Computed values

GFN1-xTB (tight binding) gives Ga2Al2NP3 (P3m1) a lowest optical phonon at the zone centre (negative if imaginary) of 61.44 cm⁻¹.

PBEsol gives HfCuGa2 (Cmcm, #63) (remark: without LO-TO splitting) a top optical phonon of 258 cm⁻¹.

PET-OMat-S (machine-learned potential) predicts that Nb4SiC2P (P-6m2, #187) has a lowest optical phonon at the zone centre (negative if imaginary) of 106.1 cm⁻¹.

optPBE-vdW gives Y2Fe3Al (R-3m, #166) a density of states within about 0.4 eV of the Fermi level of 0.934 states/eV per atom and a largest spin moment on one atom of 1.768 μB.

r²SCAN predicts that Ni7Hg (Fm-3m, #225) (remark: doubtful) has a longitudinal speed of sound in a polycrystal of 5.251 km/s, a transverse speed of sound in a polycrystal of 2.732 km/s and an elastic Debye temperature of 399.9 K.

PBEsol+DMFT gives La2NiVO6 (R-3, #148) (remark: not the ground state) a largest lasting moment of a d shell in the paramagnet of 1.847 μB and a largest instantaneous moment of a d shell of 1.897 μB.

LDA gives Y4AgAl3 (Pmm2, #25) a calculated band gap of 0.00 eV.

rMS-RPBEl gives YMn2PbSi (I4mm, #107) (remark: not the ground state) a net moment of 0.86 μB per atom.

r²SCAN predicts that Hf4CoNi3Si4 (Pm, #6) has a volume of 14.3 Å³ per atom.

HSE06 gives Ti6GeSb (Pm-3, #200) (remark: doubtful: it includes the strain energy of another functional's geometry) an energy of formation of -0.39 eV per atom.

PBEsol predicts that ordered NbVSi2As1.5P0.5 (I4mm, #107) has a volume of 14.7 Å³ per atom.

r²SCAN gives calcium hydride (Fm-3m, #225) a median energy of the optical transitions of 6.759 eV and an energy relative to the P63/mmc structure of -35.14 meV/atom.

r²SCAN gives Ce2IrGe (P21/m, #11) a density of states within about 0.2 eV of the Fermi level of 1.522 states/eV per atom, a spin polarisation near the Fermi level of 58.95 % and a largest spin moment on one atom of 0.670 μB.

HSE06 gives V2CrIr9 (P4/mmm, #123) an energy of formation of -0.46 eV per atom.

PBEsol gives NiBiNO (P4/nmm, #129) (at 6 gigapascals) a volume of 12.5 Å³ per atom.

r²SCAN gives ordered Ti0.25Zr0.75Ni (Pmmm, #47) a density of 7.395 g/cm³, a mean distance to the nearest neighbour of 2.610 Å, a lattice constant a of 3.152 Å, a lattice constant b of 4.315 Å, a lattice constant c of 9.183 Å and a mean distance from the Ni site to its first shell of neighbours of 2.826 Å.

MN12-SX predicts that Be3Hg3SeTe5 (P3m1, #156) (+1% strain applied along the [0001] axis) has a calculated band gap of 0.31 eV.

PBEsol predicts that lanthanum phosphide (Fm-3m, #225) (lattice parameters set to AmP values) has a calculated band gap of 0.00 eV.

PET-OMat-S+D3(BJ) (machine-learned potential) gives La2TiN2Se2 (I4/mmm) a lowest optical phonon at the zone centre (negative if imaginary) of -147.5 cm⁻¹.

PBEsol gives Pd2AgCu2In (P-6m2, #187) (at 4 gigapascals) a density of states within about 0.2 eV of the Fermi level of 0.353 states/eV per atom.

PBEsol gives NiHgC6N6 (Fm-3m) (on the lattice of NiZnC6N6) a calculated smallest direct gap of 2.477 eV.

HSE06 predicts that Nb4W (I4/m) has an energy of formation of -0.01 eV per atom.

LDA predicts that TiW2 (P63/mmc, #194) has a density of states within about 0.4 eV of the Fermi level of 0.601 states/eV per atom.

HSE06 predicts that LiCd2InSe4 (I-42m, #121) (ε_biax = -3% in the (001) plane) has a mean electron mass of 0.17 electron masses.

TASK gives Ba3ZrTi2O9 (P-3m1) a calculated band gap of 3.00 eV.

SevenNet-0 (machine-learned potential) predicts that ordered In0.5Ga0.5AlO3 (Cm, #8) (remark: doubtful: it relaxed to a cell whose proportions differ from the given one's by over 8%) has a volume of 11.0 Å³ per atom.

vdW-DF-cx predicts that ordered Zn0.8Hg0.2Se0.2Te0.8 (P1, #1) (ε_biax = +1.6% in the (001) plane) has a mean electron mass of 0.06 electron masses.

BLYP predicts that Ca5Bi2O2 (P4/mmm, #123) (ε_biax = +1.2% in the (001) plane) has a volume of 25.7 Å³ per atom.

GFN1-xTB (tight binding) predicts that Cu2MgCl4 (Aem2, #39) (at 1.5 gigapascals) has a volume of 21.2 Å³ per atom.

vdW-DF3-opt1 gives Sc2Ag2Cu2InSn (P-4m2, #115) a calculated band gap of 0.00 eV.

r²SCAN gives MoFe3 (Cmcm, #63) (remark: doubtful: it includes the strain energy of another functional's geometry) an energy of formation of 0.18 eV per atom.

r²SCAN+SOC predicts that VMoGe3As (Cm, #8) has an energy of formation of -0.10 eV per atom.